{"formula": "Al(100) deposited on Ba4Sb2O(001)", "xc": "r2SCAN+rVV10", "remark": "this method failed a lab check: work of separation", "work of separation [J m-2]": 0.676}
{"formula": "GaAs0.4375Sb0.5625/In0.25Al0.75As on In0.25Ga0.75As(001)", "xc": "HSE06 with spin–orbit coupling", "conduction band lineup (In0.25Al0.75As measured from GaAs0.4375Sb0.5625) [eV]": 0.159, "valence band lineup (GaAs0.4375Sb0.5625 measured from In0.25Al0.75As) [eV]": 1.01, "calculated bandgap of GaAs0.4375Sb0.5625 [eV]": 0.766, "calculated bandgap of In0.25Al0.75As [eV]": 1.93}
{"formula": "Au(100) deposited on NaF(100)", "xc": "r2SCAN+rVV10", "remark": "this method failed a lab check: work of separation", "work of separation [J m-2]": 0.403}
{"formula": "Nb2C(201) deposited on TiC(100)", "xc": "r2SCAN+rVV10", "work of separation [J m-2]": 3.91, "shortest nearest-neighbour distance across the interface [angstrom]": 1.48, "contact potential across the interface [eV]": -0.619}